Computed values

## Ge₅O(AsO₄)₆ (R-3, #148)
DFT-r2SCAN results
ρ_calc: 3.97 g/cm3
formation energy ΔEcp relative to the most competing phases: 15 meV atom⁻¹
cohesive energy Ec: 4.45 eV atom⁻¹

## Al₂₃O₇ (P3m1, #156)
r2SCAN+rVV10 results
ρ_calc: 3.08 g/cm3
formation energy ΔEcp relative to the most competing phases: 82 meV atom⁻¹
cohesive energy Ec: 4.76 eV atom⁻¹
density of states at the Fermi level: 0.21 per eV per atom